Calculated properties

TaNbN₂ (P6̄m2, no. 187) by PET-OMAD-S (machine-learned potential) => elastic stiffness constant C44 202.6 GPa